{"compound": "In₃Lu₂P₅", "space_group": "R3m", "method": "r2SCAN+rVV10", "ΔH_f [eV/atom]": -0.77}
{"compound": "Cu2Ru2O5", "space_group": "P21", "method": "r2SCAN", "ΔH_f [eV/atom]": -0.91}
{"compound": "VCrAgO₄", "space_group": "P1̄", "method": "r2SCAN+U", "ΔH_f [eV/atom]": -1.98}
{"compound": "AlInSe₂S", "space_group": "Cc", "method": "r2SCAN+rVV10", "ΔH_f [eV/atom]": -0.88}
{"compound": "MnInAs", "space_group": "P4/nmm", "method": "r2SCAN", "ΔH_f [eV/atom]": -0.21}
{"compound": "Sn₂CaSe₄F₂", "space_group": "P3̄m1", "method": "r2SCAN", "ΔH_f [eV/atom]": -1.62}
{"compound": "Ga₂Fe₂Ge₃", "space_group": "P4̄m2", "method": "r2SCAN", "ΔH_f [eV/atom]": 0.00}
{"compound": "SnBe₂Ag₂S₅", "space_group": "P1", "method": "r2SCAN+rVV10", "ΔH_f [eV/atom]": -0.65}
{"compound": "Nb₃N₄", "space_group": "C2/c", "system": "spin-unpolarized", "method": "r2SCAN", "ΔH_f [eV/atom]": -1.20}
{"compound": "Ba₂Ge", "space_group": "P6̄2m", "method": "r2SCAN", "ΔH_f [eV/atom]": -0.60}
{"compound": "ScZr8Co9Ni3Sn9", "space_group": "P31m", "method": "r2SCAN", "ΔH_f [eV/atom]": -0.50}
{"compound": "MoMnKO₄F", "space_group": "C2/c", "method": "HSE06", "ΔH_f [eV/atom]": -2.27}